Calculated properties

Task: estimate the harmonic transition-state theory on RPBE//rev-vdW-DF2 result for the reaction MoH2Cp2* → MoHCp2* + H* on Mo(110) precovered with 11.4 H per nm² (slab cell with a surface area of 1.75 nm²) (remark: an adsorbed state may be short-lived; may be too fast, as any rise to the separated fragments isn't counted).
Answer: log10 of the forward rate constant in s⁻¹ at 200 °C 9.3, log10 of the forward rate constant in s⁻¹ at 300 °C 10.0 and log10 of the forward rate constant in s⁻¹ at 400 °C 10.5